We ran RPBE on the Σ11 (332)[1-10] symmetric tilt grain boundary in rock-salt ZrN (remark: not checked against measurements; a lower structure may exist; the cut leaves faces that lie above the crystal's plain ones) and found that its ideal work of separation is 3.02 J m-2.
We ran transition-state theory with Eckart tunneling on PBE0-D3(BJ)//ωB97X-D3(BJ) on the gas-phase reaction HfCl4 + Si(OSiH3)3 → HfCl3 + SiCl(OSiH3)3 (second reactant: a molecular model of an E′ centre, which is a threefold Si with an unpaired electron; surface modeled: silica) (remark: not checked against measurements; another of the model's groups binds in the highest saddle, which may lie too low; overstated, as the saddle lies below the reactants; strong spin-orbit coupling is left out) and found that its log10 of the high-pressure-limit rate constant (cm³ molecule⁻¹ s⁻¹) at 100 °C is -13.5, its log10 of the high-pressure-limit rate constant (cm³ molecule⁻¹ s⁻¹) at 200 °C is -14.1, its log10 of the high-pressure-limit rate constant (cm³ molecule⁻¹ s⁻¹) at 300 °C is -14.4 and its log10 of the high-pressure-limit rate constant (cm³ molecule⁻¹ s⁻¹) at 400 °C is -14.6.
When 2H-MoSe2 (space group P63/mmc) doped with 2.0×10²¹ cm⁻³ rhenium occupying 12.5% of the molybdenum sites (bulk layered structure, periodically repeated neutral impurities, r2SCAN+rVV10 lattice of the pure host, spin-orbit coupling not included) is calculated with TASK on r²SCAN+rVV10 geometries (remark: the same calculation in HSE06 missed its lab check; the band is ill-defined at some k-points; the sampled k-points may miss some valleys), the optical effective mass of the conduction electrons is 0.867 m_0 and the unscreened plasma frequency is 1.79 eV.
When Ru2Al3(001)-Al (Os2Al3 prototype), flat clean surface (slab cut with (Ru) as the second layer, 1.51 Å beneath the top one, primitive surface mesh) is calculated with PBEsol + Boltzmann transport (remark: the same calculation in r2SCAN missed its lab check on pure metals), the diffusivity of surface scattering, 1 - p (0 if perfectly specular) is 0.004, the Δρ·d per surface, thick-film limit is 0.06 μΩ cm nm, the diffuse scattering fraction 1 - p before relaxation (0 for specular scattering) is 0.003 and the thickness-normalized surface resistivity contribution, Δρ·t per surface, thick film, hypothetical perfectly diffuse surface is 16.84 μΩ cm nm.
We ran RPBE//rev-vdW-DF2 on the reaction SiBrN(CH3)2* → N(CH3)2* + SiBr* on Si-terminated tetragonal MoSi2(112) and found that its activation barrier relative to the adsorbed reactant is 0.04 eV.
When an O atom (bonded to 2 Ga and 1 Zn; 3.15 Å from the defect) at an O vacancy (charge +2; the missing O was bonded to 3 Ga; nearest metals Ga at 2.3 Å, Ga at 2.3 Å, Ga at 2.6 Å, Ga at 2.8 Å and Ga at 3.5 Å) in amorphous Ga-Zn oxide (Ga:Zn = 5:1) is calculated with r²SCAN (remark: such values missed their lab check; a learned potential made the glass), the C_Q(¹⁷O) is 4.27 MHz and the quadrupolar asymmetry is 0.73.
When fluorine substituting for oxygen (F_O) in sinoite (Si2ON2) is calculated with G0W0@r²SCAN + r²SCAN relaxation energies (remark: the carriers may be the host's own; the host's gap may be too narrow; the carriers probably lie mostly on the host's atoms; not converged with the cell's size; not checked against measurements), the transition level ε(+/-) measured from the VBM is 4.42 eV.
When an In atom (bonded to 6 O at 2.11 to 2.23 Å) in reduced-density amorphous InGaZnO4 (ρ = 5.53 g cm⁻³) (non-defective cell, melt-quench realization 3) is calculated with HSE06 on r²SCAN geometries (remark: such values missed their lab check, which had only other elements; a learned potential made the glass), the QCC C_Q for In-115 is 207 MHz.
We ran ωB97M-V/SMD//B3LYP-D4 with 12 explicit outer waters on the aqueous half-reaction [MoO3F(OH)(H2O)]²⁻ + H⁺ + e⁻ ⇌ [MoOF(OH)4]²⁻ (remark: the method's mean absolute error on like measurements is 0.19 V) and found that its standard reduction potential vs. SHE is 0.20 V.
When zirconium substituting for carbon (Zr_C) in 4H-SiC (#186) (4H, C(k) site, q = +1, 1 unpaired electron, off-center Zr, phonon-carrier scattering neglected, directionally averaged) is calculated with HSE06 (partly with r²SCAN force constants) + T-matrix and Boltzmann transport (remark: the same calculation in r2SCAN missed its lab check on dopants that give free carriers; the defect's scattering is probably a little low; leaves out scattering by the defect's spin or reorientation; from a small supercell, whose images affect the defect strongly), the 300 K lattice thermal conductivity at a defect density of 1E17 cm-3 is 466 W m⁻¹ K⁻¹, the κ_L at room temperature with 1 × 10¹⁸ defects/cm³ is 431 W m⁻¹ K⁻¹, the lattice thermal conductivity κ_l (300 K, 1e19 defects/cm³) is 302 W m⁻¹ K⁻¹ and the phonon thermal conductivity at room temperature and a defect density of 1 × 10²⁰ cm⁻³ is 140 W m⁻¹ K⁻¹.
When diethylzinc adsorbed on a full inhibitor layer of aniline (bound by aniline → C6H6N* + ½ H2; 2.6 per nm²) on clean Mo(110) (surface cell area 1.54 nm²) is calculated with transition-state theory on rev-vdW-DF2//r²SCAN+rVV10 (remark: not checked against measurements; its electronic state is in doubt; with estimated vibrations), the Arrhenius E_a for molecular desorption at 250 °C is 0.41 eV, the log10 of the first-order rate constant for molecular desorption in s⁻¹ at 150 °C is 12.0 and the log10 of the first-order rate constant for molecular desorption in s⁻¹ at 250 °C is 13.0.
When the loss of I⁻ from RhI4 on gas-phase electron attachment to leave neutral RhI3 is calculated with PBE0-D3(BJ)//ωB97X-D3(BJ) (remark: not checked against measurements; a ground state's spin is unsure), the E_th (thermochemical, 0 K) is -1.42 eV.
We ran r²SCAN+rVV10 on AlMe2Cl adsorbed on bare diamond(100), with symmetric dimers (2×1) (molecularly adsorbed at 0.99 per nm²) (remark: partly dissociated, with a bond stretched by over 18%; at best metastable, as a reacted form is lower in r2SCAN+rVV10) and found that its surface distortion energy is 1.47 eV, its adsorbate deformation energy is 1.42 eV, its E_int between the deformed adsorbate and surface is -4.59 eV and its non-local dispersion part of the adsorption energy is -0.47 eV.
We ran r²SCAN on one added water molecule (whole or as two hydroxyls) in amorphous Ga-Zn oxide (Ga:Zn = 2:1) (at a site beside a void where it rests at charge 0 as two hydroxyls, with O bonded to Ga at 1.87 Å, Zn at 2.12 Å, and O bonded to Ga at 1.92 Å, Zn at 2.05 Å, Zn at 2.16 Å, Fermi level at the conduction band minimum, against water vapour) (remark: a learned potential made the glass; not checked against measurements, and a related check on crystals missed; without dispersion; one site in one model; includes a lasting rearrangement of the glass) and found that its E^f (q = 0) is -1.15 eV.
We ran HSE06 on W_Mo–H_ad defect pair in a free-standing trigonal-prismatic (2H) MoS2 monolayer (remark: such values missed their lab check) and found that its transition level ε(+/0) measured from the VBM is 1.25 eV, its transition level ε(+/0) measured down from the CBM is 0.97 eV and its Fermi-level position of the +1/0 charge-state transition, with the vacuum level as zero is -5.13 eV.
We ran transition-state theory on rev-vdW-DF2//r²SCAN+rVV10 on the reaction Hf(NMe2)4 → Hf(NMe2)3* + NMe2* (Hf(NMe2)4 = tetrakis(dimethylamido)hafnium) at a full inhibitor layer of aniline (bound by aniline → C6H6N* + ½ H2; 1.9 per nm²) on clean Ru(0001) (1.57 nm² slab cell, gas phase at 10 Pa) (remark: not checked against measurements; from a constrained structure, not a true saddle; with estimated vibrations) and found that its log10 of the rate constant from the adsorbed state in s⁻¹ at 250 °C is -2.1.
We ran r²SCAN + T-matrix and Boltzmann transport on fluorine substituting for oxygen (F_O) in wurtzite ZnO (charge state +1, free-carrier scattering neglected, defect concentration 1 × 10²⁰ cm⁻³, directionally averaged) (remark: this method missed its lab check on dopants that give free carriers) and found that its LTC at room temperature with the defect modelled solely by its mass difference ΔM is 48.1 W m⁻¹ K⁻¹.
We ran rev-vdW-DF2//r²SCAN+rVV10 on the reaction HCl(g) → HCl(surface, split or whole) on hydroxylated (001) surface of anatase TiO2, carrying 4.7 terminal OH per nm², with 6.2 HCl per nm² adsorbed (1.28 nm² supercell) (remark: not checked against measurements) and found that its mean reaction energy between zero coverage and this coverage is -0.75 eV and its mean differential reaction energy over the coverage step from 4.7 per nm² to this coverage is -0.35 eV.
We ran r²SCAN+rVV10 on one CO2 molecule in a-Si4O5N2 (at one cell's bottleneck, in a ring of 7 Si, 3 N and 4 O atoms, centred 2.2 Å from the nearest atom of the undisturbed glass, closest contact O to O 2.42 Å, at the transition state) (remark: a learned potential made the glass; for the intact gas, which may also react with the glass) and found that its 7th highest guest harmonic frequency in the frozen-host approximation is 250 cm-1 and its 8th highest guest harmonic frequency in the frozen-host approximation is 160 cm-1.
When gaseous CH2Cl (name: chloromethyl radical) is calculated with ωB97M-V without VV10//ωB97X-D3(BJ), the permanent electric dipole moment is 1.03 D.
We ran ωB97X-D3(BJ) on the gas-phase ligand exchange PtF6 + Si2H6 → PtHF5 + SiH3SiH2F and found that its newly formed Si–F bond distance in product 2 is 1.61 angstrom, its Mayer bond order (MBO) of the newly formed Si–F bond in the second product is 1.06 and its Hirshfeld atomic charge of silicon at the reaction centre in the second product is 0.33 e.
When O_i point defect near the interface of a-SiO2 on a-InGaZnO4 (2.9 Å into the amorphous InGaZnO4 from interface 2, bonded to 2 O + 1 Zn at charge +2, bonded to 1 In + 1 Si + 2 Zn at charge -2) is calculated with HSE06 (remark: one site in one model; its depth differs with its charge; this method missed its lab check), the Fermi contact coupling of 17O at the atom carrying the most spin, charge state +1 is -54.2 MHz.
When Sb on Ga's site at the intrinsic stacking fault on (111) in GaN (F-43m) (charge 0) is calculated with HSE06 on r²SCAN geometries (remark: not checked against measurements), the segregation energy at the site closest to the fault plane (negative = bound) is 0.094 eV and the minimum segregation energy among sites near the fault, negative if attractive is 0.001 eV.
When SiBr4 adsorbed on Si-terminated ZrSi2(021) (axes c < a < b) is calculated with optB88-vdW//rev-vdW-DF2 (remark: the same calculation in rev-vdW-DF2 missed its lab check on binding energies), the ΔG_ads (harmonic approximation, 200 °C, 10 Pa) is 0.66 eV, the ΔG_ads (harmonic approximation, 300 °C, 10 Pa) is 0.91 eV and the ΔG_ads (harmonic approximation, 400 °C, 10 Pa) is 1.16 eV.
When atomic H adsorbed on Si-terminated MnP-type RhSi(011) (axes b < a < c) is calculated with rev-vdW-DF2, the total net Bader charge summed over the adsorbate atoms is -0.63 e, the ΔΦ_ads at an area of 1.58 nm² per adsorbate is 0.08 eV and the top harmonic vibrational frequency of the adsorbed species is 2032 cm-1.
When Se-doped GaAs (F-43m, 3.4×10²⁰ cm⁻³, 1.56% of As sites substituted) (periodic charge-neutral doping, pristine r2SCAN lattice constants, SOC not included) is calculated with LAK on r²SCAN geometries (remark: the same calculation in HSE06 missed its lab check; the sampled k-points may miss some valleys), the E_F − E_V is 1.888 eV, the energy upshift ΔE of the fundamental absorption edge is 0.517 eV, the optical effective mass of the conduction electrons is 0.196 m_0 and the unscreened plasma frequency is 1.56 eV.
We ran LAK on r²SCAN geometries on a Zn atom (bonded to 4 O at 1.89 to 2.05 Å) (the lower in coupling of 2 such) in amorphous GaZnO_x (Ga/Zn = 1/1) (non-defective cell, melt-quench realization 1) (remark: such values missed their lab check; a learned potential made the glass; the sign means little, as η is near 1) and found that its ⁶⁷Zn NMR quadrupolar coupling parameter C_Q is -20.8 MHz.
We ran LDA on polar orthorhombic (Pca21) Hf0.5Zr0.5O2 with Ge on 6.25% of the cation sites and uncompensated vacancies on 1.56% of the O sites (stress-free, one quasi-random Hf15Zr15Ge2O63 cell, single domain, axis 1 the long one and 3 along the polarization as counted from fluorite) (remark: not checked against measurements) and found that its piezoelectric tensor element e33 is -1.74 C m⁻², its piezoelectric tensor element e31 is -1.27 C m⁻², its piezoelectric tensor element e32 is -1.53 C m⁻², its piezoelectric tensor element e15 is -0.50 C m⁻² and its piezoelectric tensor element e24 is 0.99 C m⁻².
When the etch step F2(g) → F (on a further Si) + F (on its neighbour Ge and a further Si), with the surface's Ge-Si parted (the first reaction of F2 near the Si-Ge back bond of (*Ge)2SiF2; once the site has reacted with 1 F2; Ge in place of two of the site's Si neighbours) on Si(100)-(2×1) slab fully F-capped at the dimers, one F per dimer atom (1.18 nm² supercell) is calculated with transition-state theory on r²SCAN+rVV10 (remark: this method missed its lab check on barriers; another bond may react more easily; the saddle may be that of another motion), the log10 of the rate in s⁻¹ at which a free site reacts over the barrier with the gas at 1 Torr, 250 °C is 4.4 and the log10 of the rate in s⁻¹ at which a free site reacts over the barrier with the gas at 1 Torr, 600 °C is 4.2.
We ran HISS on near-interface Si_C in SiO2/4H-SiC (polar faces) (in 4H-SiC, 5.8 Å from interface 2 on the C face (000-1) facing SiO2, bonded to 4 Si) (remark: one site in one model; one charge is only metastable; the same calculation in HSE06 missed its lab check) and found that its thermodynamic charge-state transition energy (+2/+1) measured from the valence band top of 4H-SiC is -0.24 eV.
We ran r²SCAN+rVV10 on rescaled rev-vdW-DF2 geometries on Mg substituting for one Al atom at a depth of 4.7 Å in Al-terminated θ-CuAl2(001) (remark: the same calculation in rev-vdW-DF2 missed its lab check on pure metals) and found that its formation energy of substitutional Mg on the Al site (referenced to the elemental solids) is 0.10 eV.
We ran optB88-vdW//rev-vdW-DF2 on N adlayer on the mixed Ni/Si-terminated NiSi(111) surface (supercell area of 1.16 nm²) (remark: not checked against measurements; the surface itself rearranges; lies above a mixture of thinner and denser layers in rev-vdW-DF2) and found that its mean reaction energy per adsorbate for forming the adlayer from N2(g), at 8.6 nm⁻² is -0.68 eV and its mean reaction energy per adsorbate for forming the adlayer from N2(g), at 12.1 nm⁻² is -0.59 eV.